Computed values

Within PET-OMat-S (machine-learned potential), MgYCu$_4$ intermetallic (space group F$\bar{4}$3m, cubic) is found to have a lowest zone-center optical phonon frequency (negative if imaginary) of 118.8 cm-1.
InGaSb$_2$O$_8$ (space group P$\bar{1}$, triclinic) was studied in MACE-MPA-0 (machine-learned potential), where its lowest zone-center optical phonon frequency (negative if imaginary) equals 110.3 cm-1.
Within GGA-PBEsol, layered antiperovskite Li7O2Br3 (space group I4/mmm) is found to have a lowest zone-center optical phonon frequency (negative if imaginary) of 74.28 cm-1, a mean clamped-ion dielectric constant of 3.613, a long-wavelength refractive index n$_∞$ averaged over polarisation directions of 1.901 and a birefringence Δn (n$_e$ − n$_o$) of 0.001.
Within PET-MAD-S 1.6 (machine-learned potential), In$_2$AlPAs$_2$ (space group P3m1, trigonal) is found to have a lowest zone-center optical phonon frequency (negative if imaginary) of 47.92 cm-1, a lattice thermal conductivity (κ$_{xx}$ + κ$_{yy}$ + κ$_{zz}$)/3 at 300 K of 23.52 W/mK, a lattice contribution to the thermal conductivity normal to the c axis at 300 K of 26.36 W/mK, a c-axis component of the lattice thermal conductivity tensor at 300 K of 17.85 W/mK and a lattice thermal conductivity (κ$_{xx}$ + κ$_{yy}$ + κ$_{zz}$)/3 at 300 K with one isotope per element of 23.58 W/mK.
CrCu3As2 (space group P-4m2) was studied in r²SCAN, where its lowest zone-center optical phonon frequency (negative if imaginary) equals 60.76 cm-1.
Ir$_2$CuNi intermetallic (space group I$\bar{4}$m2, tetragonal) was studied in HSE, where its lowest zone-center optical phonon frequency (negative if imaginary) equals 136.9 cm-1.
ZnLuGaSe$_2$STe (space group P1, triclinic) was studied in PET-MAD-S 1.6 (machine-learned potential), where its lowest zone-center optical phonon frequency (negative if imaginary) equals 46.96 cm-1.
Within r²SCAN, Cd$_3$SnSeTe$_3$ (space group P4/mmm, tetragonal) is found to have a lowest zone-center optical phonon frequency (negative if imaginary) of -49.61 cm-1.
Within r²SCAN, vanadium tungsten oxide (V$_6$WO$_{12}$) (space group R$\bar{3}$, rhombohedral) (in the In$_6$WO$_{12}$ lattice) is found to have a lowest zone-center optical phonon frequency (negative if imaginary) of -128.8 cm-1.
Within PET-MAD-S 1.6 (machine-learned potential), copper lanthanum nitride (CuLa$_2$N$_2$) (space group I4/mmm, tetragonal) is found to have a lowest zone-center optical phonon frequency (negative if imaginary) of 107.8 cm-1.
BeZn$_2$CdSeTe$_3$ (space group Pm, monoclinic) (under an applied pressure of 4 GPa) was studied in r²SCAN, where its lowest zone-center optical phonon frequency (negative if imaginary) equals 31.66 cm-1, its mean clamped-ion dielectric constant equals 7.263 and its long-wavelength refractive index n$_∞$ averaged over polarisation directions equals 2.695.
Within SevenNet-l3i5 (machine-learned potential), PtNi (space group R-3m) (-1% biaxial strain in the (11-20) plane) is found to have a lowest zone-center optical phonon frequency (negative if imaginary) of 141.4 cm-1.
CoCu8 (space group I4/mmm) (on the lattice of CoNi8) was studied in PET-OMat-S (machine-learned potential), where its lowest zone-center optical phonon frequency (negative if imaginary) equals 168.9 cm-1.
Within PET-OMAD-S (machine-learned potential), YRhZn intermetallic (space group Cmcm, orthorhombic) is found to have a lowest zone-center optical phonon frequency (negative if imaginary) of 97.27 cm-1.
strontium magnesium phosphide (SrMg$_5$P$_4$) (space group P$\bar{3}$m1, trigonal) was studied in SG4, where its lowest zone-center optical phonon frequency (negative if imaginary) equals 89.54 cm-1, its mean clamped-ion dielectric constant equals 8.843, its long-wavelength refractive index n$_∞$ averaged over polarisation directions equals 2.974 and its birefringence Δn (n$_e$ − n$_o$) equals 0.101.
Within r²SCAN+D3(BJ), ZrTiSnS6 (space group P3m1) (+2% uniaxial strain along [11-20]) is found to have a lowest zone-center optical phonon frequency (negative if imaginary) of 23.38 cm-1.